Simulation summary

With optB88-vdW//rev-vdW-DF2, we obtain for CH3_ads → CH2_ads + H_ads on silicon-terminated TiSi2(111) with the C54 structure (remark: not checked against measurements) a reaction energy (each species adsorbed separately) of 0.35 eV.